First-principles data

formula	case	functional	remark	result
bond-breaking step Ir(CH2CHCH2)(CO)3* → Ir(CH2CCH2)(CO)3* + H* on oxygen-precovered iridium (111), 7.4 O nm⁻²	supercell area of 1.61 nm²	rev-vdW-DF2	the barrier may be far too high, as the path may not begin at the reactant's lowest pose	C-H bond length in the transition state (breaking bond) 1.47 Å; imaginary frequency of the transition state (magnitude, rigid slab) 562 cm⁻¹; q_ads(TS), net Bader charge -0.14 e; ΔZPE‡ (forward) -0.16 eV
CH3CCH* → CH2CCH* + H* on θ-CuAl2(101) (Al/Cu-terminated)	-	rev-vdW-DF2	-	C-H bond length in the transition state (breaking bond) 2.00 Å; imaginary frequency of the transition state (magnitude, rigid slab) 624 cm⁻¹; q_ads(TS), net Bader charge -2.03 e; ΔZPE‡ (forward) -0.19 eV
the reaction cyclo[C(CH2CH3)CH2CH2CHCH]* → EtCpH* + H* on Al-terminated NiAl(100)	EtCpH: 1-ethylcyclopentadiene	rev-vdW-DF2	the barrier may be too low, as DFT didn't follow the whole path	C-H bond length in the transition state (breaking bond) 1.92 Å; imaginary frequency of the transition state (magnitude, rigid slab) 370 cm⁻¹; q_ads(TS), net Bader charge -2.16 e; ΔZPE‡ (forward) -0.14 eV
the reaction (Cp)* → cyclo[CCHCHCHCH]* + H* on Al-terminated Ni2Al3(10-11)	-	rev-vdW-DF2	a much lower path may exist	C-H bond length in the transition state (breaking bond) 1.53 Å; imaginary frequency of the transition state (magnitude, rigid slab) 695 cm⁻¹; q_ads(TS), net Bader charge -2.40 e; ΔZPE‡ (forward) -0.16 eV
C54-TiSi2(111) surface step Ti(CH3)Cl3(a) → Ti(CH2)Cl3(a) + H(a) (Si-terminated, 8.8 CH3/nm² preadsorbed)	supercell area of 1.36 nm²	rev-vdW-DF2	the surface itself rearranges; the layer rearranges into a higher form than its reference, and a lower one may exist; may include a further rebuilding of the surface	C-H bond length in the transition state (breaking bond) 1.44 Å; imaginary frequency of the transition state (magnitude, rigid slab) 993 cm⁻¹; q_ads(TS), net Bader charge -1.13 e; ΔZPE‡ (forward) -0.06 eV
CH3CH2I* → CH2CH2I* + H* on Ru(0001) precovered with 2.0 CH2CHCHCH2/nm²	supercell area of 1.02 nm²	rev-vdW-DF2	the saddle is mainly another motion than the bond's breaking; further bonds break past the saddle	C-H bond length in the transition state (breaking bond) 1.15 Å; imaginary frequency of the transition state (magnitude, rigid slab) 61 cm⁻¹; q_ads(TS), net Bader charge -0.13 e; ΔZPE‡ (forward) -0.07 eV
reaction Co(iPr-dad)2* → Co(CH3CH(CH3)NCHCNCH(CH3)CH3)(iPr-dad)* + H* on Si-terminated CoSi2(111) precovered with 5.4 Cl per nm²	1.49 nm² cell, iPr-dad: 1,4-diisopropyl-1,4-diazabutadiene	rev-vdW-DF2	the barrier may be too high, as the path starts above the reactants' lowest state	C-H bond length in the transition state (breaking bond) 1.47 Å; imaginary frequency of the transition state (magnitude, rigid slab) 887 cm⁻¹; q_ads(TS), net Bader charge -0.09 e; ΔZPE‡ (forward) -0.21 eV
reaction MoH2(EtCp)2* + O* → MoH2(cyclo[C(CH2CH2)CHCHCHCH])(EtCp)* + OH* on Mo(110) precovered with 9.1 O per nm²	supercell area of 1.75 nm²	rev-vdW-DF2	-	C-H bond length in the transition state (breaking bond) 1.48 Å; length of the forming H-O bond in the transition state 1.20 Å; imaginary frequency of the transition state (magnitude, rigid slab) 1365 cm⁻¹; q_ads(TS), net Bader charge -1.63 e; ΔZPE‡ (forward) -0.13 eV
the reaction NiCp(NO)* → Ni(cyclo[CCHCHCHCH])(NO)* + H* on Ni/Si-terminated NiSi(111) precovered with 5.2 Cl per nm²	1.16 nm² cell	rev-vdW-DF2	the barrier may be too high, as the path starts above the reactants' lowest state; the layer rearranges into a higher form than its reference, and a lower one may exist; the search may have missed a lower arrangement of the layer	C-H bond length in the transition state (breaking bond) 1.61 Å; imaginary frequency of the transition state (magnitude, rigid slab) 1345 cm⁻¹; q_ads(TS), net Bader charge -2.52 e; ΔZPE‡ (forward) -0.22 eV
cleavage of CH3C(CH2)NC(CH2)NC(CH2)CH3* into CH3C(CH)NC(CH2)NC(CH2)CH3* and H* on Al/Cu-terminated η2-CuAl(001) (setting with b shortest and a longest)	-	rev-vdW-DF2	-	C-H bond length in the transition state (breaking bond) 1.44 Å; imaginary frequency of the transition state (magnitude, rigid slab) 895 cm⁻¹; q_ads(TS), net Bader charge -2.57 e; ΔZPE‡ (forward) -0.22 eV
CH* → C* + H* on Si/Ti-terminated Ti5Si3(0001)	-	rev-vdW-DF2	the program warned about an electronic state	C-H bond length in the transition state (breaking bond) 1.59 Å; imaginary frequency of the transition state (magnitude, rigid slab) 1014 cm⁻¹; q_ads(TS), net Bader charge -1.85 e; ΔZPE‡ (forward) -0.08 eV
the reaction Sc(Me-amd)Cp2* → Sc(CH3NC(CH3)NCH2)Cp2* + H* on Al/Sc-terminated Al3Sc(111) precovered with 2.0 (Cp) per nm²	2.03 nm² cell, Me-amd: N,N'-dimethylacetamidinate	rev-vdW-DF2	-	C-H bond length in the transition state (breaking bond) 1.99 Å; imaginary frequency of the transition state (magnitude, rigid slab) 254 cm⁻¹; q_ads(TS), net Bader charge -0.48 e; ΔZPE‡ (forward) -0.18 eV